Formula; Space group; Case; Method; Result
Nb3WO8; Cmmm, No. 65; -0.75% biaxial strain in the (100) plane; r2SCAN; "lattice parameter a 7.008 angstrom; b lattice parameter 6.973 angstrom; cell parameter along the c axis 5.649 angstrom; mass density 7.105 g/cc; mean nearest-neighbor separation 1.985 angstrom; smallest first-neighbour distance of oxygen 1.928 angstrom"
Si2CGe; Cm, No. 8; +1% biaxial strain in the (001) plane; PBEsol; atomic volume 15.3 Å³ per atom